{"compound": "H-terminated Ge(100)-(2×1) (one H per dimer atom)", "system": "band of the N-C stretch of CH2 bonded to C and N (mixed with the C-C stretch of CH3 bonded to C; the lower in wavenumber of 2 such; one mode per cell) at the reacting site after the step Ge-H* + Hf(NEtMe)4 → Ge-NEtMe* + HfH(NEtMe)3, cell covering 1.3 square nanometres", "method": "PBEsol", "remark": "not checked against measurements; the product may have lower forms; rough, from few k-points", "in-plane infrared intensity Ix + Iy per cell [km/mol]": 36}
{"compound": "Al₂O₃/Al₀.₂₅Ga₀.₇₅N(0001) stack", "system": "O atom (bonded to 3 Al at 1.74 to 1.79 Å; 2.9 Å from the defect's centre; 1.2 Å into the amorphous Al2O3 from the interface at the N face (000-1) of Al0.25Ga0.75N) at an N dangling bond (backed by three Al) with S in place of the N (charge 0; 0.7 Å into the Al0.25Ga0.75N from the interface at the N face (000-1) of Al0.25Ga0.75N) in a stack", "method": "r2SCAN ΔSCF on HSE06 geometries", "remark": "atoms' shifts narrowly missed their lab check; one small model of the interface; the glass has partly ordered", "O 1s BE shift (reference: mean peak position inside the amorphous Al₂O₃, defect absent) [eV]": 0.52}
{"compound": "quartz-type germanium(IV) oxide", "system": "F(O)–Hf(Ge) pair, charge 0, spin 1/2, about C1 symmetry, nucleus: Ge with 3 O at 1.75 to 1.77 Å, with the most spin", "method": "PBEsol on HSE06 geometries", "remark": "this charge is never the stable one; the sign means little, as η is near 1", "⁷³Ge NQCC (eQV_zz/h) [MHz]": 14.8}
{"compound": "zincblende Si₀.₅Ge₀.₅", "system": "point defect Mn(Si), an ordered alloy, charge -1, spin 2, about Cs symmetry, nucleus: Ge with 3 Si at 2.36 to 2.40 Å and 1 Mn at 2.47 Å, 2.47 Å from the atom with the most spin, mean of 2 alike", "method": "r2SCAN on HSE06 geometries", "remark": "may be spin-contaminated", "local spin population from Voronoi analysis [electrons]": -0.029}
{"compound": "amorphous In-Ga-Zn-O (In:Ga:Zn = 1:4:1)", "system": "O atom (bonded to 2 Ga and 1 Zn; 2.88 Å from the defect) at an O vacancy holding two H (charge 0; as two H on metals; the missing O was bonded to 3 Ga; nearest metals Ga at 2.1 Å, Ga at 2.3 Å, Ga at 2.9 Å, Zn at 3.0 Å and Ga at 3.2 Å)", "method": "r2SCAN", "remark": "such values missed their lab check; a learned potential made the glass; includes a lasting rearrangement of the glass", "C_Q (e²qQ/h) of ¹⁷O [MHz]": 5.42, "quadrupolar asymmetry parameter ηQ": 0.36}
{"compound": "amorphous In-Ga-Zn oxide (In:Ga:Zn = 1:1:2)", "system": "Zn atom (with a share of the trapped electrons; neighbours O at 1.93, 1.95 and 1.98 Å; nearest metal Ga at 2.47 Å; 1.49 Å from the defect) at an O vacancy (charge 0; the missing O was bonded to 2 Ga and 1 Zn; nearest metals Zn at 1.5 Å, Ga at 1.8 Å, Ga at 2.1 Å, Zn at 3.1 Å and Zn at 3.3 Å)", "method": "LAK ΔSCF on r2SCAN geometries", "remark": "not checked against measurements; a learned potential made the glass; includes a lasting rearrangement of the glass", "Zn 2p binding energy relative to the average for zinc in the defect-free film [eV]": -0.67}
{"compound": "solid Sc(thd)3", "system": "molecular solid with C2/c symmetry, 4-formula-unit primitive cell, idealized ordered version of a disordered crystal", "method": "r2SCAN+rVV10//rev-vdW-DF2", "remark": "the same calculation in rev-vdW-DF2 missed its lab check on differences between like compounds", "static energy of sublimation ΔE_sub, phonons and molecular vibrations excluded [kJ/mol]": 162.8, "enthalpy of sublimation at 298 K [kJ/mol]": 160.2}
{"compound": "the reaction Ni(Me-amd)2* → Ni(Me-amd)* + Me-amd* on Al-terminated Ni2Al3(10-11)", "system": "Me-amd: N,N'-dimethylacetamidinate", "method": "RPBE//rev-vdW-DF2", "remark": "this method puts whole depositions too far uphill", "reaction energy relative to isolated adsorbed species, without coadsorbate interactions [eV]": -1.51}
{"compound": "bare (0001)-oriented β-Si₃N₄ surface", "system": "F atom (bonded to Si of the surface) of reacted hexafluorobutadiene (split into C2F3 (on N and Si), C2F2 (on N and Si) and F (on Si)), surface coverage 0.67 nm⁻²", "method": "HSE06 ΔSCF on r2SCAN+rVV10 geometries", "remark": "its lab check passed, but had no case like this; the surface is metastable, as it has a lower form; other products may be lower", "EB(F 1s) (adsorbate-free surface E_vac = 0, calibrated to one experimental line) [eV]": 691.42}
{"compound": "V_Ga near the SiO₂/GaN interface on the polar faces of GaN", "system": "interface 1 between Ga-polar GaN (0001) and SiO₂, 6.0 Å into the GaN, site with 4 N bonds, εF at VBM of GaN, α-Ga reference", "method": "HISS", "remark": "one site in one model; the defect moves or rebonds away from this site; a hybrid's energy for a metal is a doubtful reference; not checked against measurements", "formation energy, charge state +2 [eV]": 5.75, "formation energy, charge state +1 [eV]": 7.17}
{"compound": "amorphous In-Ga-Zn-O (In:Ga:Zn = 3:2:1)", "system": "O atom (bonded to 1 In, 1 Ga and 1 Zn; to 2 In and 2 Zn without the defect; 3.18 Å from the defect) at an O vacancy (charge +2; the missing O was bonded to 1 In and 2 Ga; nearest metals In at 1.9 Å, Ga at 2.2 Å, Ga at 2.7 Å, Ga at 3.4 Å and Ga at 3.5 Å)", "method": "r2SCAN", "remark": "not checked against measurements; a learned potential made the glass; includes a lasting rearrangement of the glass; without the cell's charged background, about 0.2 eV higher per unit of positive charge; with the core hole its sign may differ", "O 1s XPS binding energy shift (initial-state approximation) referenced to the mean of all O sites in the defect-free film [eV]": -0.36, "initial-state ΔBE(O 1s) vs. the same atom without the defect [eV]": -0.36}
{"compound": "amorphous In-Ga-Zn-O (In:Ga:Zn = 2:1:2)", "system": "In atom (bonded to 5 O; 3.91 Å from the defect) at an O vacancy holding two H (charge +2; as one H on metal and a hydroxyl; the missing O was bonded to 2 In and 1 Zn; nearest metals In at 1.8 Å, Zn at 2.5 Å, Zn at 2.7 Å, In at 2.8 Å and Zn at 3.2 Å)", "method": "HSE06 on r2SCAN geometries", "remark": "such values missed their lab check, which had only other elements; a learned potential made the glass; the structure isn't a minimum in HSE06; includes a lasting rearrangement of the glass", "¹¹⁵In quadrupolar coupling constant C_Q [MHz]": 371}
{"compound": "short-circuited RhAl(001)/wz-Al₀.₆₇Sc₀.₃₃N(0001)/RhAl(001) heterostructure with each electrode terminated by its Rh plane", "system": "8 cation planes thick, ordered alloy with zigzag chains of the rarer cation, CsCl-type RhAl strained to fit the film, abrupt single-domain model, polarized from bottom to top, with one N moved from the film's outermost layer into the electrode at the top interface, one per 83 Å², neutral cell", "method": "LDA on r2SCAN+rVV10 geometries", "remark": "not checked against measurements; the electrode is strained by up to 5.3%", "N transfer energy from the film into the electrode [eV]": 4.42}
{"compound": "dissociation of SiH₂Cl₂* into SiH₂Cl* and Cl* on the Si-terminated (112) surface of tetragonal WSi₂ precovered with 8.0 Cl atoms/nm²", "system": "1.24 nm² of surface per periodic cell", "method": "r2SCAN+rVV10//rev-vdW-DF2", "remark": "the same calculation in rev-vdW-DF2 missed its lab check on clean surfaces' barriers; the surface itself rearranges; the layer rearranges into a lower form than its reference; the layer has a lower arrangement that the search missed; the barrier may be too high, as the path starts above the reactants' lowest state; counts from the reactant's rearranged layer; the top may be too high, as its layer is in a higher form than the reactant's; may include a further rebuilding of the surface", "forward activation barrier from the adsorbed reactant [eV]": 2.41}
{"compound": "thermal ALD of Rh on Rh(211) from Rh(cod)Cp, then O3", "system": "doses: 10 Pa for 2 s then 100 Pa for 10 s, with 5 s purges, cod: 1,5-cyclooctadiene", "method": "a mean-field microkinetic model on optB88-vdW//rev-vdW-DF2 (worse than guessing on published processes)", "remark": "this model missed its lab check; depends on steps whose barriers are unknown; every site acts as a step edge in the model; the precursor already loosens a ligand as it lands; the model has no sink for the precursor's carbon, so any that stays limits growth; crowding rests on a rough rule; saturation is unsure, as dense layers rebuild the surface", "lower bound of the atomic layer deposition temperature window, scanned over 50–400 °C [°C]": 200}
{"compound": "titanium monosilicide (TiSi)", "space_group": "Pnma", "system": "vacancy-mediated Re diffusion, Ti-site substitution plus Ti vacancy, b < c < a cell convention", "method": "RPBE on r2SCAN geometries", "remark": "not checked against measurements", "Eb(solute–vacancy), with Eb > 0 for attraction [eV]": 0.41}